When substitutional Al on the C site (Al_C) in 4H-SiC (space group P63mc) (4H polytype, C(h) site, q = -1, no phonon-carrier scattering, defect concentration 1×10²⁰ cm⁻³, directionally averaged) is calculated with PBEsol (partly with r2SCAN force constants) + T-matrix and Boltzmann transport (remark: the same calculation in r2SCAN missed its lab check on dopants that give free carriers; the defect's scattering is probably a little low; from a small supercell, whose images affect the defect strongly), the κL (300 K, boundary MFP 20 nm) is 22.5 W/mK, the κL (300 K, boundary MFP 100 nm) is 45.5 W/mK and the κL (300 K, boundary MFP 1000 nm) is 84.8 W/mK.